Calculated properties

DFT (PBEsol) predicts that HfSn2GeO8 (Pmmm) (+1.6% biaxial strain in the (100) plane, other dimensions held) has a mean distance to the nearest neighbour of 2.027 Å, a shortest distance from Ge to its first shell of neighbours of 1.990 Å and a longest distance from Ge to its first shell of neighbours of 1.990 Å.
DFT-LDA predicts that tetragonal MgGePb2N4 (I-4, no. 82) (fixed MgGeSn2N4 cell) has a mean distance to the nearest neighbour of 1.976 Å and a mean distance from the Pb site to its 4 nearest neighbours of 2.277 Å.
DFT (PBEsol) gives a free-standing 2D crystal of FeS (iron monosulfide) (ε_yy = +1.5%, other strain components zero, y in-plane and ⊥ shortest lattice vector) a mean distance to the nearest neighbour of 2.156 Å, a height between the outermost atoms of 2.414 Å, a shortest distance from S to its first shell of neighbours of 2.156 Å and a longest distance from S to its first shell of neighbours of 2.163 Å.
r2SCAN meta-GGA predicts that trigonal Li2PtC2 (P-3m1, no. 164) (+1% [11-20] uniaxial strain, lateral dimensions fixed) has a mean distance to the nearest neighbour of 1.808 Å, a shortest distance from C to its first shell of neighbours of 1.262 Å and a longest distance from C to its first shell of neighbours of 1.262 Å.
DFT (PBEsol) gives tetragonal Fe6PtNi (P4/mmm, no. 123) ((001) biaxial strain, ε_∥ = +2%, ε_⊥ = 0) a mean distance to the nearest neighbour of 2.501 Å, a shortest distance from Fe to its first shell of neighbours of 2.478 Å and a longest distance from Fe to its first shell of neighbours of 3.107 Å.
DFT (PBEsol) gives a free-standing 2D crystal of Bi2Te2Se (biaxial strain ε_∥ = +1.6%) a mean distance to the nearest neighbour of 3.051 Å, a height between the outermost atoms of 7.081 Å, a shortest distance from Te to its first shell of neighbours of 3.042 Å and a longest distance from Te to its first shell of neighbours of 3.042 Å.
DFT (PBEsol) gives Pb3Ti2SnO9 (Pm) (+2% biaxial strain in the (001) plane, other dimensions held) a mean distance to the nearest neighbour of 2.033 Å, a shortest distance from Ti to its first shell of neighbours of 1.772 Å and a longest distance from Ti to its first shell of neighbours of 2.282 Å.
PBE+D3(BJ) gives trigonal TiSSe (P3m1, no. 156) (fixed HfSSe cell) a mean distance to the nearest neighbour of 2.509 Å and a mean distance from the Ti site to its 6 nearest neighbours of 2.537 Å.
DFT (PBE) predicts that trigonal NbAlN2 (P3m1, no. 156) (fixed NbVN2 cell) has a mean distance to the nearest neighbour of 1.949 Å and a mean distance from the Al site to its 4 nearest neighbours of 1.902 Å.
DFT (PBEsol) predicts that tetragonal Al4PSbAs2 (I-4, no. 82) ((001) biaxial strain, ε_∥ = +2.4%, ε_⊥ = 0) has a mean distance to the nearest neighbour of 2.486 Å, a shortest distance from As to its first shell of neighbours of 2.491 Å and a longest distance from As to its first shell of neighbours of 2.531 Å.
DFT-LDA predicts that tetragonal Pb4SnSe5 (I4/mmm, no. 139) (+2.25% shear, axes [100] and [001]) has a mean distance to the nearest neighbour of 2.988 Å, a shortest distance from Sn to its first shell of neighbours of 2.946 Å and a longest distance from Sn to its first shell of neighbours of 3.008 Å.
DFT (PBEsol) predicts that tetragonal AuAg9In2 (P4/mmm, no. 123) ((100) biaxial strain, ε_∥ = +2.4%, ε_⊥ = 0) has a mean distance to the nearest neighbour of 2.916 Å, a shortest distance from Au to its first shell of neighbours of 2.881 Å and a longest distance from Au to its first shell of neighbours of 2.964 Å.
PBE+D3(BJ) predicts that CdB2I8 (P-3m1) (on the lattice of ZnB2I8) has a mean distance to the nearest neighbour of 2.304 Å and a mean distance from the Cd site to its 6 nearest neighbours of 3.015 Å.
DFT (PBEsol) gives LaFeSi (P4/nmm) (-4.5% uniaxial strain along [001], other dimensions held) a mean distance to the nearest neighbour of 2.519 Å, a shortest distance from La to its first shell of neighbours of 2.954 Å and a longest distance from La to its first shell of neighbours of 3.249 Å.
DFT (PBE) predicts that orthorhombic CoNiAl2 (Pmm2, no. 25) (+1% [001] uniaxial strain, lateral dimensions fixed) has a mean distance to the nearest neighbour of 2.461 Å, a shortest distance from Al to its first shell of neighbours of 2.452 Å and a longest distance from Al to its first shell of neighbours of 2.806 Å.
DFT (PBEsol) predicts that rhombohedral TlLuS2 (R-3m, no. 166) (+2% [0001] uniaxial strain, lateral dimensions fixed) has a mean distance to the nearest neighbour of 2.810 Å, a shortest distance from Lu to its first shell of neighbours of 2.680 Å and a longest distance from Lu to its first shell of neighbours of 2.680 Å.
r2SCAN meta-GGA gives tetragonal LuBa2Cu3O6 (P4/mmm, no. 123) ((110) biaxial strain, ε_∥ = +2%, ε_⊥ = 0) a mean distance to the nearest neighbour of 2.079 Å, a shortest distance from Cu to its first shell of neighbours of 1.802 Å and a longest distance from Cu to its first shell of neighbours of 1.936 Å.
DFT (PBEsol) predicts that orthorhombic VO2 (vanadium(IV) oxide) (Pnma, no. 62) (+3.6% shear, axes [100] and [001]) has a mean distance to the nearest neighbour of 1.790 Å, a shortest distance from V to its first shell of neighbours of 1.749 Å and a longest distance from V to its first shell of neighbours of 1.940 Å.
DFT (PBEsol) gives tetragonal Ga3AsSb2 (I-4m2, no. 119) ((001) biaxial strain, ε_∥ = +3%, ε_⊥ = 0) a mean distance to the nearest neighbour of 2.619 Å, a shortest distance from Ga to its first shell of neighbours of 2.564 Å and a longest distance from Ga to its first shell of neighbours of 2.673 Å.
DFT (PBE) gives hexagonal Laves phase Fe2Ta (fixed Fe2W cell) (remark: doubtful) a mean distance to the nearest neighbour of 2.448 Å and a mean distance from the Ta site to its 16 nearest neighbours of 2.783 Å.
DFT (PBEsol) predicts that monoclinic Cd10SSe9 (Cm, no. 8) (+1.5% shear, axes [010] and [100]) has a mean distance to the nearest neighbour of 2.609 Å, a shortest distance from S to its first shell of neighbours of 2.532 Å and a longest distance from S to its first shell of neighbours of 2.563 Å.
DFT (PBEsol) predicts that Li4ScNbN4 (P2/m) (on the lattice of Li4YNbN4) has a mean distance to the nearest neighbour of 2.078 Å and a mean distance from the Sc site to its 6 nearest neighbours of 2.274 Å.
DFT (PBEsol) gives rhombohedral HfZrSe4 (R-3m, no. 166) ((0001) biaxial strain, ε_∥ = +3%, ε_⊥ = 0) a mean distance to the nearest neighbour of 2.657 Å, a shortest distance from Hf to its first shell of neighbours of 2.636 Å and a longest distance from Hf to its first shell of neighbours of 2.958 Å.
r2SCAN meta-GGA gives orthorhombic HgZnO2 (Cmmm, no. 65) (fixed CdZnO2 cell) a mean distance to the nearest neighbour of 2.009 Å and a mean distance from the Hg site to its 4 nearest neighbours of 2.236 Å.
r2SCAN meta-GGA predicts that t-hafnium(IV) oxide (remark: doubtful) has a mean distance to the nearest neighbour of 2.059 Å.
DFT (PBE) gives cubic InSe (indium(II) selenide) (Fm-3m, no. 225) (fixed InTe cell) a mean distance to the nearest neighbour of 3.143 Å and a mean distance from the Se site to its 6 nearest neighbours of 3.143 Å.
DFT (PBEsol) predicts that monoclinic Li3Al2Bi2 (C2/m, no. 12) (fixed Li3In2Bi2 cell) has a mean distance to the nearest neighbour of 2.759 Å and a mean distance from the Al site to its 5 nearest neighbours of 2.844 Å.
r2SCAN meta-GGA gives tetragonal La2Ag4TlCd (P4/mmm, no. 123) (+1.8% shear, axes [001] and [110]) a mean distance to the nearest neighbour of 3.082 Å, a shortest distance from Ag to its first shell of neighbours of 3.054 Å and a longest distance from Ag to its first shell of neighbours of 3.755 Å.
DFT (PBEsol) gives MoFe2Al (I4/mmm) (+2.25% biaxial strain in the (001) plane, other dimensions held) a mean distance to the nearest neighbour of 2.549 Å, a shortest distance from Fe to its first shell of neighbours of 2.549 Å and a longest distance from Fe to its first shell of neighbours of 2.550 Å.
DFT (PBE) gives beta-Ge3N4 (P63/m) (+2% uniaxial strain along [0001], other dimensions held) a mean distance to the nearest neighbour of 1.861 Å, a shortest distance from N to its first shell of neighbours of 1.856 Å and a longest distance from N to its first shell of neighbours of 1.874 Å.
PBE+D3(BJ) gives trigonal In3GaTeSe3 (P3m1, no. 156) (+1.5% shear, axes [11-20] and [1-100]) a mean distance to the nearest neighbour of 2.646 Å, a shortest distance from Te to its first shell of neighbours of 2.799 Å and a longest distance from Te to its first shell of neighbours of 2.799 Å.
DFT (PBEsol) gives tetragonal Cs2SnBrI5 (I4mm, no. 107) ((001) biaxial strain, ε_∥ = +2.4%, ε_⊥ = 0) a mean distance to the nearest neighbour of 3.091 Å, a shortest distance from Br to its first shell of neighbours of 2.636 Å and a longest distance from Br to its first shell of neighbours of 2.636 Å.